Computed values

compound  system  method  remark  root-mean-square deviation of the formation energy from its site average, charge 0 [eV]
single N-for-O substitution in an amorphous InGaZnO₄ model obtained by cooling at 3 K ps⁻¹  Fermi level at the conduction band minimum, against ½N2 and ½O2  DD-PBE0  a learned potential made the glass; not checked against measurements, and a related check on crystals missed; a single hole may be bound too weakly  0.21